Formula, Space group, System, Functional, Result
C4H16Br6N2Sn, "Pnnm, #58", 119Sn Mössbauer parameters, r2SCAN+rVV10, Sn IS vs. CaSnO3 or SnO2 1.02 mm/s; quadrupole splitting (QS) at the Sn site 0.02 mm/s; V_zz at the Sn nucleus -0.24 ×10²¹ V/m²; electric field gradient asymmetry η at the tin nucleus 0.35
SnY4GeTe2, "I-4m2, #119", -, r2SCAN+rVV10, bulk modulus 63 GPa